{"compound": "Si(110) with H termination away from the reaction site", "system": "reaction Si2H5* → SiH* + SiH4(g) (elimination from an adsorbed fragment; the group's SiH3 leaves with one of its own H atoms) at two bonded surface atoms (Ge-Si2H5 and Ge-H), 1.25 nm² cell", "method": "RPBE//r2SCAN+rVV10", "remark": "not checked against measurements", "reaction energy (to the separated products) [eV]": 1.59}
{"compound": "fragmentation of BHOCH(CH2N(CH3)2)(CH3) adsorbed on Cu(111) into the surface species BH and 1-(dimethylamino)propan-2-olate", "system": "dmap: 1-dimethylamino-2-propoxide", "method": "RPBE//rev-vdW-DF2", "remark": "not checked against measurements", "reaction energy (each species adsorbed separately) [eV]": 1.31}
{"compound": "the reaction CH3CH(CH3)NCH* → CH3C(CH3)NCH* + H* on Si-terminated CoSi2(111)", "method": "optB88-vdW//rev-vdW-DF2", "remark": "not checked against measurements", "reaction energy (each species adsorbed separately) [eV]": 0.39}
{"compound": "bare (0001) face of ruthenium", "system": "reaction RuCpEt(CO)2 → C9H9O2Ru* + H* (by C-H scission; RuCpEt(CO)2 = dicarbonyl(cyclopentadienyl)(ethyl)ruthenium) at a full inhibitor layer of butanethiol (bound by BuSH → C4H9S* + ½ H2; 5.7 per nm²), less one molecule per cell,, 1.57 nm² cell", "method": "rev-vdW-DF2//r2SCAN+rVV10", "remark": "not checked against measurements", "reaction energy (from the separated reactants to the adsorbed products) [eV]": 0.42}
{"compound": "amorphous SiO2 with 4.1 OH per nm², carrying the product of O-H* + Ru(C6H6)(chd) → O-Ru(C6H6)(chd·H)*", "system": "reaction Ru(C6H6)(chd·H)* + H2 → RuH(C6H6)(chd·H)* + H* (with that H on an atom that held the fragment, and then RuC12H16 leaves to the gas), 1.45 nm² cell", "method": "optB88-vdW//r2SCAN+rVV10", "remark": "not checked against measurements; one patch of a glass that a learned potential made; the precursor's own reaction is doubtful; the reference surface relaxed to a lower form; the slab has a lower form", "reaction energy (from the separated reactants to the adsorbed products) [eV]": 0.02, "reaction energy (from the separated reactants to the separated products) [eV]": 1.49, "desorption energy of the gaseous product [eV]": 1.47}
{"compound": "model native oxide of W: a-WO3, 4.1 OH nm⁻²", "system": "reaction O-H* + Ru(tmm)(CO)3 → O-Ru(CO)3(tmm·H)* (Ru(tmm)(CO)3 = tricarbonyl(trimethylenemethane)ruthenium), 1.46 nm² cell", "method": "optB88-vdW//r2SCAN+rVV10", "remark": "not checked against measurements; one patch of a glass that a learned potential made", "reaction energy (from the separated reactants to the adsorbed products) [eV]": -1.20}
{"compound": "amorphous Si3N4 with 4.3 NH2 and 4.3 NH per nm²", "system": "reaction N-H* + Hf(MeCp)2Me2 → N-Hf(MeCp)2Me* + CH4 (Hf(MeCp)2Me2 = dimethylbis(methylcyclopentadienyl)hafnium) at a full inhibitor layer of acetylacetone (enol) (bound by Hacac + NH2* → C5H7O2* + NH3; 3.4 per nm²), less one molecule per cell,, 1.16 nm² cell", "method": "ωB97M-V//r2SCAN+rVV10", "remark": "not checked against measurements; a spectator ligand has slipped on or left its metal; its edge-sharing tetrahedra may be unusually reactive; one patch of a glass that a learned potential made; the slab has a lower form", "reaction energy (from the separated reactants to the adsorbed products) [eV]": 0.94}
{"compound": "a-Si:H with C_H = 10 at.% (simulation cell: H12Si108)", "system": "reaction Si-Si + H2 → Si-H + H-Si of one molecule with one Si-Si bond, at one 2.34 Å bond picked for a low transition state, with the attacked Si bonded to 4 Si, and the leaving Si to 4 Si at angles of 93°, 104° and 139° to the bond", "method": "PBE0-D3(BJ) on r2SCAN+rVV10 geometries", "remark": "the same calculation in r2SCAN+rVV10 missed its lab check on reaction energies; a learned potential made the glass; some cells of the glass have a lower form", "reaction energy (from the free gas and the empty glass, negative if favourable) [eV]": -0.01}
{"compound": "Ti(NH3)Cl2* fragmentation step giving TiCl2* + NH3* on a TiN(100) slab with an N/Ti mixed termination", "method": "r2SCAN+rVV10//rev-vdW-DF2", "remark": "this method puts whole depositions too far uphill", "reaction energy (each species adsorbed separately) [eV]": 0.05}
{"compound": "Al(CH3CH(CH3)O)(CH3)2* → Al(CH3)2* + CH3CH(CH3)O* on the Al-terminated γ-TiAl(110) surface", "method": "optB88-vdW//rev-vdW-DF2", "remark": "this method puts whole depositions too far uphill", "reaction energy (each species adsorbed separately) [eV]": 0.50}
{"compound": "clean Si(001)-2×1 with −3.0% in-plane biaxial strain", "system": "reaction N (adatom) + Si (top layer) → N (top layer) + Si (adatom) (an adatom's exchange into the top layer), 2.22 nm² cell", "method": "rev-vdW-DF2//r2SCAN+rVV10", "remark": "not checked against measurements", "reaction energy [eV]": -0.08}
{"compound": "H2O(ad) → OH(ad) + H(ad) on Al/Ni-terminated NiAl(110) precovered with 10.7 × 10¹⁴ O atoms/cm²", "system": "0.94 nm² cell", "method": "optB88-vdW//rev-vdW-DF2", "remark": "not checked against measurements; the surface itself rearranges; an adsorbed state may be short-lived", "reaction energy (each species adsorbed separately) [eV]": -0.40}